Computed values

SnS2/HfS2 heterobilayer
functional: HSE06 with r2SCAN's spin-orbit shift
calculated lower sheet's gap: 2.007 eV
calculated upper sheet's gap: 2.457 eV